Pt5SnP (space group P4/mmm), Ir dopant on a Pt site (Ir_Pt) (11-fold site), sublattice concentration 1/20
functional: r2SCAN+rVV10
density of states within about 0.4 eV of the Fermi level: 0.308 states/eV per atom

BaTaRuAs2 (space group I-4m2), Sn substituting for As, 1 in 10
functional: r2SCAN
density of states within about 0.4 eV of the Fermi level: 0.467 states/eV per atom

Ga2Al4N3As3 (space group P3m1), Si dopant on an As site (Si_As) (next to 1 Al and 3 Ga), sublattice concentration 1/9
functional: HSE06
density of states within about 0.4 eV of the Fermi level: 0.079 states/eV per atom

fluorite PuO2, P dopant on an O site (P_O), 12.5% P-doped
functional: PBEsol
remark: doubtful
density of states within about 0.4 eV of the Fermi level: 1.317 states/eV per atom
spin polarisation near the Fermi level: 96.71 %

Ge4C (space group P-1)
functional: GFN1-xTB (tight binding)
density of states within about 0.4 eV of the Fermi level: 0.065 states/eV per atom

Nb2Mn3Pd (space group P6_3/mmc), Pt dopant on a Pd site (Pt_Pd), sublattice concentration 1/6
functional: PBEsol
density of states within about 0.4 eV of the Fermi level: 0.990 states/eV per atom

Zr4AlC2Sb (space group P-6m2), neutral Zr antisite on the Sb site (Zr_Sb), 32-atom simulation cell
functional: PBEsol
density of states within about 0.4 eV of the Fermi level: 0.505 states/eV per atom

BaIr2BP (space group I4mm)
functional: LDA
density of states within about 0.4 eV of the Fermi level: 0.289 states/eV per atom

SrPd2Al (space group R-3m), La dopant on a Sr site (La_Sr), sublattice concentration 1/8
functional: PBEsol
density of states within about 0.4 eV of the Fermi level: 0.456 states/eV per atom

ScZrN2 (space group P4/mmm), W substituting for Sc, 25% W
functional: r2SCAN+SOC
density of states within about 0.4 eV of the Fermi level: 0.286 states/eV per atom

ScZr4N (space group P-1), neutral N-site vacancy (V_N), 36-atom simulation cell
functional: PBEsol
density of states within about 0.4 eV of the Fermi level: 0.990 states/eV per atom

Y2RhSi3 (space group P6_3/mmc), Ca dopant on an Y site (Ca_Y) (next to 12 Si), sublattice concentration 1/8
functional: HSE06
density of states within about 0.4 eV of the Fermi level: 0.255 states/eV per atom

TaMoN (space group P4/nmm), Re dopant on a Ta site (Re_Ta), sublattice concentration 1/8
functional: HISS
density of states within about 0.4 eV of the Fermi level: 0.246 states/eV per atom

Au7Cd2Ag (space group Cm)
functional: r2SCAN
density of states within about 0.4 eV of the Fermi level: 0.276 states/eV per atom
energy of mixing from Au7Ag3 and Au7Cd3 in the C2/m structure: -8.303 meV/atom

W6Si3CN2 (space group P2)
functional: LAK
density of states within about 0.4 eV of the Fermi level: 0.368 states/eV per atom

Zr4IrPt (space group P4/mcc), neutral Ir-site vacancy (V_Ir), 24-atom simulation cell
functional: r2SCAN
remark: doubtful: the average over energy may be far from the value at the Fermi level itself, and can even change the other way
density of states within about 0.4 eV of the Fermi level: 1.153 states/eV per atom

SrPdAg4 (space group P-6m2), neutral O in an interstitial position (O_i), 36-atom simulation cell
functional: r2SCAN
remark: doubtful
density of states within about 0.4 eV of the Fermi level: 0.247 states/eV per atom

MgIrNiGa (space group F-43m), Ca dopant on a Mg site (Ca_Mg), 12.5% Ca-doped
functional: r2SCAN
density of states within about 0.4 eV of the Fermi level: 0.391 states/eV per atom

LaRuIn5 (space group P4/mmm), neutral In-on-Ru antisite, 28-atom cell
functional: r2SCAN+SOC
density of states within about 0.4 eV of the Fermi level: 0.405 states/eV per atom

Nb7Mo5 (space group Cmmm), Ti dopant on a Mo site (Ti_Mo) (next to 4 Mo and 4 Nb), sublattice concentration 1/10
functional: BEEF-vdW
density of states within about 0.4 eV of the Fermi level: 0.977 states/eV per atom

Ti6Ru7Al16 (space group Fm-3m), neutral Al-on-Ti antisite, 29-atom cell
functional: rev-vdW-DF2
density of states within about 0.4 eV of the Fermi level: 0.529 states/eV per atom

AlB2-type NbB2 (space group P6/mmm), Br substituting for B, 25% Br
functional: r2SCAN
density of states within about 0.4 eV of the Fermi level: 0.482 states/eV per atom

NiAs-type AlP, Si dopant on a P site (Si_P), 2.78% Si-doped
functional: optB86b-vdW
density of states within about 0.4 eV of the Fermi level: 0.205 states/eV per atom

Hf3Zr3C2N4 (space group P3m1), neutral C-site vacancy (V_C) (next to 6 Zr), 36-atom simulation cell
functional: HSE06
density of states within about 0.4 eV of the Fermi level: 0.230 states/eV per atom